Fe2CrO4 (C2/c), on the lattice of Mn2CrO4 / vdW-DF-cx / net spin moment: 0.36 μ_B/atom; vs observed: unstrained Fe2CrO4 (spinel, Fd-3m): saturation moment per atom = 0.292 μB (10 K)
Zn5STe4 (I4/mmm) / vdW-DF-C09 (remark: doubtful: it relaxed to a cell whose proportions differ from the given one's by over 8%) / electronic density of states near the Fermi level (within about 0.2 eV): 0.375 states/eV per atom
In4AlP4As (Imm2) / DFT (LDA) / V/N: 24.3 Å³/atom
Li2TaNbO6 (R-3), +2% uniaxial strain along [1-100] / DFT-PBEsol / strain energy per atom: 2.639 meV/atom / uniaxial stress σ (positive in tension): 4.279 GPa